DFT results

compound; symmetry; case; functional; result
orthorhombic Pt6Co5W; Cmmm, No. 65; -; r2SCAN+rVV10; energy of formation -0.2 eV per atom
monoclinic PdGeBi; C2/m, No. 12; -; HSE06 hybrid DFT; density of states within about 0.2 eV of the Fermi level 0.303 states/eV per atom
orthorhombic Al2Pt3La; Cmcm, No. 63; neutral interstitial lanthanum, 24-atom cell; GGA-PBEsol; density of states within about 0.4 eV of the Fermi level 0.451 states/eV per atom
tetragonal Ir2Nb2Mg (100); P4/mbm, No. 127; 15.3 Å film; r2SCAN meta-GGA; surface energy 2.6 J/m²